Simulation summary

MoS4Sn (P3m1) by PET-MAD-S 1.6 (machine-learned potential) (remark: doubtful: it includes the strain energy of another functional's geometry) → formation energy -0.5 eV atom⁻¹
Co3Fe4Pt (Cmmm) by PBE → density of states N(E) averaged over approximately EF ± 0.2 eV 0.990 states/eV per atom, spin polarisation of the electronic states near the Fermi level -69.63 %, largest on-site spin moment 2.815 μ_B